Simulation summary

## berlinite AlPO$_{4}$
PBE results
formation energy: -2.62 eV/atom
measured: formation enthalpy -1734 kJ/mol, or -2.995 eV/atom (hexagonal, 298.15 K)

## GeSb$_{2}$Se$_{2}$Te$_{2}$ (R$\bar{3}$m)
LDA results
formation energy: -0.09 eV/atom